InAlIr6V4 (space group I4/mmm, No. 139) by SCAN (remark: doubtful: it includes the strain energy of another functional's geometry) → mixing energy relative to V2Ir3Al and V2Ir3In in the P4/mmm structure 41.68 meV/atom